Simulation summary

hexagonal YLaCl₆ (P-6, No. 174); PET-OMAD-S+D3(BJ) (machine-learned potential); Γ-point frequency of the computational cell's topmost phonon branch 256.2 cm⁻¹
hexagonal Ag₃Ca₃SbP₂ (P-62m, No. 189); r²SCAN; Γ-point frequency of the computational cell's topmost phonon branch 253.8 cm⁻¹
tetragonal Zr₄PbCaBa₂O₁₂ (I4/mmm, No. 139); SevenNet-l3i5 (machine-learned potential); Γ-point frequency of the computational cell's topmost phonon branch 812.0 cm⁻¹
tetragonal Ca₂TeSe (P4/mmm, No. 123); GGA-PBEsol; Γ-point frequency of the computational cell's topmost phonon branch 214.5 cm⁻¹; energy of mixing ΔE_mix (reference states: CaSe and CaTe, both in space group Fm-3m) 45.20 meV per atom
ScAl3N4 (Pm-3m); DFT-LDA; Γ-point frequency of the computational cell's topmost phonon branch 729.8 cm⁻¹; energy of mixing ΔE_mix (reference states: ScN and AlN, both in space group Fm-3m) 167.0 meV per atom
chalcopyrite SnMgP₂; MACE-MPA-0 (machine-learned potential); Γ-point frequency of the computational cell's topmost phonon branch 343.1 cm⁻¹
hexagonal TiZr₅O₆ (P-6, No. 174); MACE-MPA-0 (machine-learned potential); Γ-point frequency of the computational cell's topmost phonon branch 535.8 cm⁻¹; energy of mixing ΔE_mix (reference states: TiO and ZrO, both in space group P-62m) -8.000 meV per atom
InN (F-43m); GGA-PBE; Γ-point frequency of the computational cell's topmost phonon branch 540.2 cm⁻¹
MoWO6 (P4mm); GGA-PBEsol; Γ-point frequency of the computational cell's topmost phonon branch 1016 cm⁻¹
monoclinic GaAlNi₂Na₄F₁₄ (C2/m, No. 12); GGA-PBEsol (remark: not the ground state); Γ-point frequency of the computational cell's topmost phonon branch 614.8 cm⁻¹; largest on-site spin moment 1.644 Bohr magnetons; energy of mixing ΔE_mix (reference states: Na₂NiAlF₇ and Na₂NiGaF₇, both in space group Imma) -0.093 meV per atom
cubic Cd₃ZnTe₄ (P-43m, No. 215); GGA-PBEsol; Γ-point frequency of the computational cell's topmost phonon branch 168.0 cm⁻¹; energy of mixing ΔE_mix (reference states: CdTe and ZnTe, both in space group F-43m) 6.421 meV per atom
LiH (Fm-3m); PBE+D3(BJ); Γ-point frequency of the computational cell's topmost phonon branch 1104 cm⁻¹
trigonal In₂AsP (P3m1, No. 156); r2SCAN+D3(BJ); Γ-point frequency of the computational cell's topmost phonon branch 327.8 cm⁻¹
cubic GaAl₃N₄ (P-43m, No. 215); PBEsol+D3(BJ)-ATM; Γ-point frequency of the computational cell's topmost phonon branch 712.6 cm⁻¹; energy of mixing ΔE_mix (reference states: AlN and GaN, both in space group F-43m) 0.510 meV per atom
Sn12Si7Ge (Pm); PET-OMat-S (machine-learned potential); Γ-point frequency of the computational cell's topmost phonon branch 424.8 cm⁻¹; energy of mixing ΔE_mix (reference states: Sn₃Ge₂ and Sn₃Si₂, both in space group Cm) 3.158 meV per atom
TiZr₂Se₆, 2D form; RPBE; Γ-point frequency of the computational cell's topmost phonon branch 257.7 cm⁻¹